DFT results

* Hf(N(CH3)2)4 on the bare (110) surface of InAs, adsorbed without dissociation, 0.64/nm²: r2SCAN+rVV10 length of the shortest adsorbate-to-surface Hf-As bond 2.97 Å, length of the shortest adsorbate-to-surface N-In bond 2.31 Å, largest adsorption-induced change in Hf-N bond length 0.159 Å, largest adsorption-induced change in C-N bond length 0.024 Å